{"compound": "monoclinic HfInZnN3", "space_group": "P21, no. 4", "method": "r2SCAN+rVV10", "ΔH_f [eV/atom]": -0.80}
{"compound": "monoclinic Fe10CoMg4O20", "space_group": "C2/c, no. 15", "method": "r2SCAN+U", "ΔH_f [eV/atom]": -2.00}
{"compound": "monoclinic Fe3ErN4", "space_group": "Cm, no. 8", "method": "r2SCAN", "ΔH_f [eV/atom]": -0.55}
{"compound": "orthorhombic Ba5GeN2", "space_group": "Pnma, no. 62", "method": "r2SCAN", "ΔH_f [eV/atom]": -0.55}
{"compound": "monoclinic Pd2CuF6", "space_group": "P21/c, no. 14", "method": "r2SCAN", "ΔH_f [eV/atom]": -1.55}
{"compound": "triclinic Al2BiSe5", "space_group": "P1, no. 1", "method": "r2SCAN+rVV10", "ΔH_f [eV/atom]": -0.70}
{"compound": "orthorhombic Fe4N", "space_group": "Cmce, no. 64", "expt.": "Fe4N (Pm-3m): formation enthalpy -2.55 kcal/mol (298 K)", "method": "r2SCAN", "ΔH_f [eV/atom]": -0.05}
{"compound": "monoclinic Fe23O32", "space_group": "Cm, no. 8", "method": "r2SCAN+U", "ΔH_f [eV/atom]": -1.63}
{"compound": "monoclinic RuBa2O6", "space_group": "Cm, no. 8", "method": "r2SCAN", "ΔH_f [eV/atom]": -1.88}
{"compound": "hexagonal AlY3Sb4", "space_group": "P63/mmc, no. 194", "method": "r2SCAN+rVV10", "ΔH_f [eV/atom]": -0.93}
{"compound": "HfAsTe", "space_group": "Immm", "method": "r2SCAN+rVV10", "ΔH_f [eV/atom]": -0.93}
{"compound": "orthorhombic SnTiSi", "space_group": "Cmcm, no. 63", "method": "r2SCAN", "ΔH_f [eV/atom]": -0.43}
{"compound": "triclinic WAlO5", "space_group": "P-1, no. 2", "method": "r2SCAN+rVV10", "ΔH_f [eV/atom]": -2.49}
{"compound": "RbVP2O7", "space_group": "P21/c", "method": "r2SCAN+U", "ΔH_f [eV/atom]": -2.61}
{"compound": "tetragonal FeCs2H8", "space_group": "I-42m, no. 121", "method": "r2SCAN", "ΔH_f [eV/atom]": -0.16}
{"compound": "CaCo3Fe8O16", "space_group": "R3m", "method": "r2SCAN+U", "ΔH_f [eV/atom]": -1.71}